Simulation summary

At the HSE06 level, an interstitial H atom in defect chalcopyrite Ga2ZnS4 [I-4] shows a trap level Et − Ev (+1/−1) of 2.65 eV and a trap depth Ec − Et (+1/−1) of 0.89 eV.
According to r²SCAN, the (0001) surface plane of Zr3O [P6322] (outermost layer half a layer of O, subsurface 3 Zr) has a specific surface energy of 1.85 J m⁻².
According to HSE06, the (032) surface plane of SnCuF6 [P-1] (outermost layer 3 F, subsurface CuSn, from the bulk band edges) has a conduction band minimum below the vacuum level of 5.64 eV.
At the r²SCAN level, the (103) surface plane of Fe2ZrSi2 [I4/mmm] (outermost layer Fe, subsurface Si) shows a specific surface energy of 1.78 J m⁻².